## La-Pt-Sn compound La3PtSn3 in C2/m
DFT-r2SCAN results
ρλ along the worst axis: 68.4 ×10⁻¹⁶ Ω m²
transport spin polarisation: 3 %

## Ta3NbCo2 in Fmm2
DFT-r2SCAN results
ρλ along the worst axis: 14.0 ×10⁻¹⁶ Ω m²

## BaCeTi2O5 in P4/mmm
r2SCAN+U results
ρλ along the worst axis: 88.8 ×10⁻¹⁶ Ω m²

## Pd-Cu-Al compound Pd3CuAl in Cmcm
DFT-r2SCAN results
ρλ along the worst axis: 13.6 ×10⁻¹⁶ Ω m²